Computed values

Task: estimate the r²SCAN+D3(BJ) result for In5Ga3Te4Se4 in Cm.
Answer: computed max. energy gap near E$_F$ 0.608 eV and computed energy of the lowest unoccupied state relative to the highest occupied state 0.608 eV

Q: What does r²SCAN give for ordered Sn$_{0.8}$Ge$_{0.2}$Se$_2$ in P$\bar{3}$m1?
A: The computed max. energy gap near E$_F$ is 0.373 eV and the computed energy of the lowest unoccupied state relative to the highest occupied state is 0.373 eV.